DFT-r2SCAN gives RhZrMg₂ [I4/mmm] a principal EFG component V_zz at the Zr site of -0.11 ×10²¹ V/m², an electric field gradient asymmetry η at the zirconium nucleus of 0.00, a Zr NQCC (absolute value) of 0.483 MHz, a position of the highest-frequency peak in the zirconium NQR spectrum of 0.145 MHz, a principal EFG component V_zz at the Rh site of -1.76 ×10²¹ V/m² and an electric field gradient asymmetry η at the rhodium nucleus of 0.00. r2SCAN+rVV10 shifted to the HSE06 gap predicts that AcHTe [P6̄m2] has a long-wavelength index of refraction of 2.68, an ε_inf of 7.19, a RI at 589 nm of 2.90, a double refraction at long wavelengths of 0.090, a Δn(589 nm) of 0.097 and a reciprocal dispersive power of 9.6.